First-principles data

When Ta5NbC6 [Pmmm] is calculated with PBEsol, the formation energy is -0.67 eV/atom.
When a 2D sheet of HfZrSeS5 is calculated with LDA, the formation energy is -1.34 eV/atom.
When rhombohedral KLiTa2O6 [R3] is calculated with PBE (remark: doubtful: it includes the strain energy of another functional's geometry), the formation energy is -2.60 eV/atom.
We ran SevenNet-0 (machine-learned potential) on Ga2Al3NP4 [Cm] and found that its formation energy is -0.53 eV/atom.
When monoclinic Ni2GeSi [P2_1] is calculated with PBEsol, the formation energy is -0.34 eV/atom.
We ran PBEsol on Y2Sc2InN5 [R3m] (remark: doubtful: it includes the strain energy of another functional's geometry) and found that its formation energy is -1.51 eV/atom.
When tetragonal LaCo2B2 [I4/mmm] is calculated with vdW-DF2 (remark: doubtful: it includes the strain energy of another functional's geometry), the formation energy is -0.36 eV/atom.
When monoclinic SnGe2Se3 [Cm] is calculated with PET-OMat-S (machine-learned potential), the formation energy is -0.29 eV/atom.